Simulation summary

* orthorhombic Ge2Mo, (001) facet, 8.5 Å thin film: optB86b-vdW density of states within about 0.2 eV of the Fermi level 0.502 states/eV per atom
* Si4TiV (F222), (110) facet, 6.1 Å thin film: PBE density of states within about 0.2 eV of the Fermi level 0.871 states/eV per atom
* Hf2ZrC3 (P-3m1), (10-10) surface, 8.6 Å film: PBE density of states within about 0.2 eV of the Fermi level 0.642 states/eV per atom
* Ru2FePb (Fm-3m): r²SCAN (remark: doubtful) density of states within about 0.2 eV of the Fermi level 0.489 states/eV per atom, spin polarisation near the Fermi level -1.51 %
* inverse Heusler CoMn2Si, (110) facet, 4.0 Å thin film: r²SCAN density of states within about 0.2 eV of the Fermi level 0.624 states/eV per atom, spin polarisation near the Fermi level -24.07 %, largest spin moment on one atom 3.913 μB
* NbW2 (Fmmm), (010) facet, 6.8 Å thin film: LDA density of states within about 0.2 eV of the Fermi level 1.132 states/eV per atom
* Si2TiZr (P21/m), (100) facet, 5.1 Å thin film: PBEsol density of states within about 0.2 eV of the Fermi level 0.682 states/eV per atom
* fcc Pd, (001) facet, 7.8 Å thin film: PBE+SOC density of states within about 0.2 eV of the Fermi level 2.032 states/eV per atom
* Pd4Se (P-421c), (001) facet, 8.5 Å thin film: LDA density of states within about 0.2 eV of the Fermi level 0.760 states/eV per atom
* L12 TiZn3, (111) facet, 8.9 Å thin film: PBE density of states within about 0.2 eV of the Fermi level 0.843 states/eV per atom
* SiTi (Cmmm): LDA density of states within about 0.2 eV of the Fermi level 0.566 states/eV per atom
* Ru2PAs (Pmc21), (010) surface, 13.0 Å film: vdW-DF-cx density of states within about 0.2 eV of the Fermi level 0.510 states/eV per atom
* MnP-type PdSi (Pnma), (001) surface, 12.4 Å film: rev-vdW-DF2 density of states within about 0.2 eV of the Fermi level 0.475 states/eV per atom
* GaGeMn (P4/nmm), (001) facet, 17.6 Å thin film: LDA density of states within about 0.2 eV of the Fermi level 0.645 states/eV per atom, spin polarisation near the Fermi level -28.89 %, largest spin moment on one atom 2.124 μB
* InK2Tl (F-43m): PBEsol density of states within about 0.2 eV of the Fermi level 0.203 states/eV per atom, mean Fermi velocity 6.175 10⁵ m/s
* MnP (Pnma), (100) facet, 5.1 Å thin film: LDA density of states within about 0.2 eV of the Fermi level 0.738 states/eV per atom, spin polarisation near the Fermi level -28.29 %, largest spin moment on one atom 2.612 μB
* N2TiZr (Pmmn), (010) facet, 4.4 Å thin film: PBEsol density of states within about 0.2 eV of the Fermi level 0.488 states/eV per atom
* Heusler Co2MnSi: PBEsol density of states within about 0.2 eV of the Fermi level 0.308 states/eV per atom, mean Fermi velocity 5.059 10⁵ m/s, spin polarisation near the Fermi level 97.77 %, largest spin moment on one atom 2.853 μB [observed: ordered moment 3.57 μB (Heusler, for Mn)]
* AgLi6Zn (R-3m), (10-10) facet, 3.9 Å thin film: PBEsol density of states within about 0.2 eV of the Fermi level 0.466 states/eV per atom
* L11 CuNi: PBEsol (remark: doubtful) density of states within about 0.2 eV of the Fermi level 0.922 states/eV per atom
* Ir3Zr, (111) film, thickness: approx. 9 Å: SCAN density of states within about 0.2 eV of the Fermi level 1.026 states/eV per atom
* HfSe4Sn (P2/m), sheet, thickness 1 layer: PBE+D3(BJ) (remark: doubtful: the average over energy may be far from the value at the Fermi level itself, and can even change the other way) density of states within about 0.2 eV of the Fermi level 0.208 states/eV per atom
* BiPdSb (P-1), (001) facet, 6.3 Å thin film: AM05 density of states within about 0.2 eV of the Fermi level 0.530 states/eV per atom
* B2 ScCu (Pm-3m), (110) surface, 18.5 Å film: revPBE density of states within about 0.2 eV of the Fermi level 0.824 states/eV per atom
* Mo5Ti (P4/mmm), (101) facet, 12.0 Å thin film: LDA (remark: doubtful) density of states within about 0.2 eV of the Fermi level 0.825 states/eV per atom
* L10 FeNi (P4/mmm), (110) facet, 8.7 Å thin film: PW91 density of states within about 0.2 eV of the Fermi level 0.862 states/eV per atom, spin polarisation near the Fermi level -57.19 %, largest spin moment on one atom 2.911 μB
* Si4TaW, (010) film, ~8 Å thick ({001} of the parent tetragonal lattice), outermost Si replaced by As: LDA (VWN) (remark: doubtful) density of states within about 0.2 eV of the Fermi level 0.450 states/eV per atom
* PtNiGe2 (P21/m), (010) surface, 3.6 Å film: PBE density of states within about 0.2 eV of the Fermi level 0.484 states/eV per atom
* CoAg (P-6m2), (11-20) surface, 6.7 Å film: PBEsol density of states within about 0.2 eV of the Fermi level 1.137 states/eV per atom, spin polarisation near the Fermi level -76.80 %, largest spin moment on one atom 1.776 μB
* TaWMo (Fmm2), (010) surface, 4.6 Å film: PBE density of states within about 0.2 eV of the Fermi level 1.159 states/eV per atom
* Cu, (0001) film, around 14 angstroms thick, outermost copper swapped out for cobalt: PBEsol density of states within about 0.2 eV of the Fermi level 0.738 states/eV per atom, spin polarisation near the Fermi level -56.84 %, largest spin moment on one atom 1.833 μB
* CrB-type SrSi (Cmcm): PBE density of states within about 0.2 eV of the Fermi level 0.377 states/eV per atom